PET-OMAD-S (machine-learned potential) run on Ag9Cu (110) surface in No. 12, film 11.2 angstroms in thickness finished: surface energy σ = 1.2 J m⁻²
PBEsol run on Zr3Co2PtAl3 (10-10) surface in No. 189, film 18.0 angstroms in thickness finished: surface energy σ = 2.3 J m⁻²
r2SCAN run on In4GaTe5 in Immm, (010) surface, 12.3 Å film finished: surface energy σ = 0.2 J m⁻²
MACE-MPA-0 (machine-learned potential) run on ZrAuCu in I4mm, (100) surface, 8.5 Å film finished: surface energy σ = 1.6 J m⁻²
HSE12s run on MnNi2Zn in I4/mmm, (100) surface, 3.7 Å film (remark: doubtful: it includes the strain energy of another functional's geometry) finished: surface energy σ = 1.0 J m⁻²
MACE-MPA-0 (machine-learned potential) run on TaRuCo2 in I4/mmm, (100) surface, 5.5 Å film finished: surface energy σ = 2.6 J m⁻²
mBEEF run on Ta3Au (110) surface in No. 123, film 4.8 angstroms in thickness finished: surface energy σ = 2.1 J m⁻²
vdW-DF-cx run on MoPt3Pd3 (0001) surface in No. 176, film 4.5 angstroms in thickness (remark: doubtful: it includes the strain energy of another functional's geometry) finished: surface energy σ = 2.2 J m⁻²
rev-vdW-DF2 run on barite-type potassium tetrafluoroborate (100) surface, film 8.6 angstroms in thickness (remark: doubtful: it includes the strain energy of another functional's geometry) finished: surface energy σ = 0.3 J m⁻²
r2SCAN run on CrIrNi in P21/m, (010) surface, 4.2 Å film finished: surface energy σ = 2.5 J m⁻²
PBEsol run on Cd2ZnSSe2 (11-20) surface in No. 156, film 8.3 angstroms in thickness finished: surface energy σ = 0.4 J m⁻²
r2SCAN run on MgYAl4 (100) surface in No. 71, film 4.5 angstroms in thickness finished: surface energy σ = 1.2 J m⁻²